Calculated properties

CuPt-type GaSb₀.₅As₀.₅ by LDA (remark: doubtful) → density of states within about 0.2 eV of the Fermi level 0.023 states/eV per atom
SnGeSi₂O₈ [P3] by r2SCAN → mean electron mass 0.64 electron masses
GeSb₂S₄ [R3m] by vdW-DF-C09 → volume 22.9 Å³ per atom
AlB5As6 [P-62m] by LDA → mean electron mass 0.34 electron masses
Ho₃Ni₃Sb₄ [I4̄3d] by PBE (remark: 4f levels left out) → computed gap between filled and empty bands at the mesh's k-points, which can be wider than the band gap (0 if under 0.1 eV) 0.00 eV
zinc-blende Si₀.₅Ge₀.₅ [F4̄3m] by r2SCAN → energy relative to the R-3m structure 5.13 meV/atom
stannite-type Cu₂CdSnTe₄, +2.4% biaxial (001) strain at constant perpendicular cell length by PET-OMAD-S (machine-learned potential) → energy relative to the unstrained cell 10.22 meV/atom, mean in-plane stress, positive in tension 2.201 GPa
GaAlNP [P3m1] by PET-OMAD-S (machine-learned potential) (remark: without LO-TO splitting) → top optical phonon 682 cm⁻¹
CsGeI₃ [R3m], under biaxial strain of -1% in the (112̄0) plane by PBEsol (remark: without LO-TO splitting) → top optical phonon 127 cm⁻¹
MnCo [P6̄m2], [0001] axis strained uniaxially by +1.5% by LDA → volume 9.8 Å³ per atom
alpha-Li₃N, under biaxial strain of +0.5% in the (0001) plane by PBE → computed smallest direct gap 1.312 eV
SrCaRu₂O₆ [I4̄2m] by PBE → density of states within about 0.2 eV of the Fermi level 0.461 states/eV per atom, spin polarisation near the Fermi level -45.57 %, largest spin moment on one atom 1.333 μB
Cd2ZnTe3 [I-4m2] by HSE06@PBE → computed band gap 1.58 eV
ReSSe, isolated sheet, using the WSSe cell parameters by PBEsol (remark: doubtful) → work function 4.22 eV
ordered Sn₀.₅Si₀.₅O₂ [Cmmm], under biaxial strain of +1% in the (001) plane by rigid-ion Morse (force field) → volume 10.2 Å³ per atom
CoNi₂Fe₃ [P3m1] by EAM (force field) → shear modulus (Hill average) 49.50 GPa, Young's modulus (Hill average) 133.8 GPa
TaHf2C3 [P-3m1] by PBEsol → bulk modulus 285 GPa
Na2NbOsO6 [R-3] by MACE-MPA-0 (machine-learned potential) (remark: without LO-TO splitting) → top optical phonon 836 cm⁻¹
HfZrTi2O8 [Pm], +1% biaxial strain in the (001) plane by PBE → volume 11.9 Å³ per atom
HgMgSeTe [Pmm2] by PBEsol → volume 30.6 Å³ per atom
Mg₂HgO₃ [P3̄m1] by LDA (VWN) → mean electron mass 0.21 electron masses
InGa₅P₆ [Cm], under biaxial strain of +3% in the (001) plane by r²SCAN+D3(BJ)-ATM → computed band gap 1.39 eV
wurtzite SiC by LDA → energy of formation -0.27 eV per atom [measured: SiC (3C, F-43m): formation enthalpy = -62.7 kJ/mol (298 K)]
KMgSb [P4/nmm], -3% biaxial (001) strain at constant perpendicular cell length by PBE (remark: without LO-TO splitting) → top optical phonon 275 cm⁻¹